DFT results

[r2SCAN meta-GGA] cubic PmBa2SbO6 [No. 225]: highest O NQR frequency = 1.09 MHz
[r2SCAN meta-GGA] tetragonal Al2Tc2LaB [No. 123]: highest B NQR frequency = 0.810 MHz
[r2SCAN meta-GGA] tetragonal GaNiSrGe2 [No. 119]: highest Ge NQR frequency = 6.20 MHz
[r2SCAN meta-GGA] K2InNpO6 [Fm-3m]: highest O NQR frequency = 1.20 MHz
[r2SCAN meta-GGA] NaBa2AmO6 [Fm-3m]: highest O NQR frequency = 0.935 MHz
[r²SCAN+U+rVV10] trigonal NiLiRb2Cl6 [No. 164]: highest Cl NQR frequency = 16.3 MHz
[r²SCAN+rVV10] cubic LuLiRb2Cl6 [No. 225]: highest Cl NQR frequency = 4.37 MHz
[r2SCAN meta-GGA] cubic TaPaTl2O6 [No. 225]: highest O NQR frequency = 0.161 MHz
[r2SCAN meta-GGA] BaMg2PdAl [P4/mmm]: highest Al NQR frequency = 5.66 MHz
[r²SCAN+rVV10] Rb2NaScI6 [Fm-3m]: highest I NQR frequency = 94.9 MHz
[r2SCAN meta-GGA] rhombohedral Sc8C3NS3 [No. 166]: highest S NQR frequency = 1.61 MHz
[r2SCAN meta-GGA] cubic RuCaBa2O6 [No. 225]: highest O NQR frequency = 0.685 MHz
[r2SCAN meta-GGA] rhombohedral Cu2SrLi2As2 [No. 166]: highest As NQR frequency = 12.2 MHz
[r2SCAN meta-GGA] Rb2NaCoH6 [Fm-3m]: highest H NQR frequency = 0.052 MHz
[r²SCAN+U+rVV10] cubic MoLiFr2I6 [No. 225]: highest Mo NQR frequency = 0.0027 MHz, Vzz(I) = 41.5 ×10²¹ V/m², electric field gradient asymmetry η at the iodine nucleus = 0.00, magnitude of the I quadrupole coupling constant = 690 MHz, highest I NQR frequency = 207 MHz
[r²SCAN+rVV10] BiAgCs2Br6 double perovskite: highest Br NQR frequency = 102 MHz
[r2SCAN meta-GGA] cubic Ba2NaIO6 [No. 225]: highest O NQR frequency = 2.44 MHz
[r²SCAN+rVV10] Y2SnS4 [Fd-3m]: highest S NQR frequency = 3.48 MHz
[r2SCAN meta-GGA] cubic Co6Y12Ca [No. 204]: highest Co NQR frequency = 7.46 MHz
[r2SCAN meta-GGA] RaPa2N4 [Fd-3m]: highest N NQR frequency = 0.112 MHz
[r²SCAN+U] Sr2FeHfO6 [P4/mmm]: highest Hf NQR frequency = 499 MHz
[r2SCAN meta-GGA] cubic PaBiRb2O6 [No. 225]: highest O NQR frequency = 1.88 MHz
[r²SCAN+U] Ra2CeUO6 [Fm-3m]: highest O NQR frequency = 0.366 MHz
[r²SCAN+rVV10] cubic InCuRb2Cl6 [No. 225]: highest Cl NQR frequency = 14.1 MHz